Computed values

Crystal  Space group  Functional  Remark  Result
ZnAgTe2  I-42d, tetragonal  PET-OMat-S (machine-learned potential)  -  Hill-averaged shear modulus GH 3.80 GPa; Young's modulus E in the Hill approximation 11.05 GPa; elastic tensor component C11 45.83 GPa; elastic tensor component C12 43.32 GPa; elastic tensor component C13 36.12 GPa; elastic tensor component C33 44.10 GPa
inverse perovskite PbBa3O  -  PBEsol  -  Hill-averaged shear modulus GH 26.95 GPa; Young's modulus E in the Hill approximation 65.95 GPa; elastic tensor component C11 74.56 GPa; elastic tensor component C12 22.35 GPa; elastic tensor component C44 27.53 GPa; Voigt-Reuss-Hill Poisson ratio ν_VRH 0.224
Cu4Pt5  I4/mmm, tetragonal  MACE-MPA-0 (machine-learned potential)  -  Hill-averaged shear modulus GH 60.92 GPa; Young's modulus E in the Hill approximation 165.4 GPa; elastic tensor component C11 316.0 GPa; elastic tensor component C12 114.2 GPa; elastic tensor component C13 165.5 GPa; elastic tensor component C33 225.6 GPa
Zn5AuNi6  P2/m, monoclinic  MACE-MPA-0 (machine-learned potential)  -  Hill-averaged shear modulus GH 50.70 GPa; Young's modulus E in the Hill approximation 136.5 GPa; Voigt-Reuss-Hill Poisson ratio ν_VRH 0.346; polycrystalline longitudinal sound velocity 4.719 km s⁻¹; transverse sound velocity vt of the polycrystalline aggregate 2.288 km s⁻¹; Debye temperature ΘD from the average sound velocity 329.7 K
Ir4MnCa2P3  P-4m2, tetragonal  PET-OMat-S (machine-learned potential)  not the ground state  Hill-averaged shear modulus GH 64.73 GPa; Young's modulus E in the Hill approximation 169.4 GPa; elastic tensor component C11 226.3 GPa; elastic tensor component C12 130.6 GPa; elastic tensor component C13 104.2 GPa; elastic tensor component C33 204.6 GPa
MgCa2BaSi2O8  P-3, trigonal  PBEsol  -  Hill-averaged shear modulus GH 62.77 GPa; Young's modulus E in the Hill approximation 158.5 GPa; elastic tensor component C11 189.4 GPa; elastic tensor component C12 87.14 GPa; elastic tensor component C13 50.24 GPa; elastic tensor component C33 246.8 GPa
PtPdY2As2  Pmc21, orthorhombic  MACE-MPA-0 (machine-learned potential)  -  Hill-averaged shear modulus GH 38.97 GPa; Young's modulus E in the Hill approximation 104.2 GPa; highest Gamma-point phonon wavenumber of the calculated cell 218.2 cm⁻¹; Voigt-Reuss-Hill Poisson ratio ν_VRH 0.337; polycrystalline longitudinal sound velocity 4.303 km s⁻¹; transverse sound velocity vt of the polycrystalline aggregate 2.133 km s⁻¹
CuFe2Hf3  P4/mmm, tetragonal  SevenNet-0 (machine-learned potential)  -  Hill-averaged shear modulus GH 13.58 GPa; Young's modulus E in the Hill approximation 39.49 GPa; elastic tensor component C11 185.1 GPa; elastic tensor component C12 129.5 GPa; elastic tensor component C13 123.9 GPa; elastic tensor component C33 167.1 GPa
Ti4Au4Al3Tl  P-43m  PBEsol  -  Hill-averaged shear modulus GH 52.62 GPa; Young's modulus E in the Hill approximation 138.6 GPa; highest Gamma-point phonon wavenumber of the calculated cell 321.1 cm⁻¹; energy of mixing ΔE_mix (reference states: TiAuAl and TiAuTl, both in space group F-43m) -0.926 meV/atom; Voigt-Reuss-Hill Poisson ratio ν_VRH 0.317; polycrystalline longitudinal sound velocity 4.615 km s⁻¹
ordered Rb0.5K0.5Cl2  P-1, triclinic  PET-MAD-S 1.6 (machine-learned potential)  -  Hill-averaged shear modulus GH 5.11 GPa; Young's modulus E in the Hill approximation 13.54 GPa; highest Gamma-point phonon wavenumber of the calculated cell 394.2 cm⁻¹; energy of mixing ΔE_mix (reference states: KCl2 and RbCl2, both in space group C2/m) 5.455 meV/atom; Voigt-Reuss-Hill Poisson ratio ν_VRH 0.326; polycrystalline longitudinal sound velocity 3.025 km s⁻¹
Zn10Au4RhIr  Cmmm, orthorhombic  PET-OMAD-S (machine-learned potential)  -  Hill-averaged shear modulus GH 44.25 GPa; Young's modulus E in the Hill approximation 120.2 GPa; highest Gamma-point phonon wavenumber of the calculated cell 212.6 cm⁻¹; energy of mixing ΔE_mix (reference states: IrAu2Zn5 and RhAu2Zn5, both in space group I4/mmm) 0.290 meV/atom; Voigt-Reuss-Hill Poisson ratio ν_VRH 0.358; polycrystalline longitudinal sound velocity 3.994 km s⁻¹
ordered Zn0.75Cd0.25S0.25Se0.5Te0.25  Ima2, orthorhombic  Stillinger-Weber (force field)  -  Hill-averaged shear modulus GH 32.85 GPa; Young's modulus E in the Hill approximation 85.51 GPa; highest Gamma-point phonon wavenumber of the calculated cell 408.6 cm⁻¹; energy of mixing ΔE_mix (reference states: Cd4SSe2Te and Zn4SSe2Te, both in space group Amm2) 11.39 meV/atom; Voigt-Reuss-Hill Poisson ratio ν_VRH 0.302; polycrystalline longitudinal sound velocity 4.684 km s⁻¹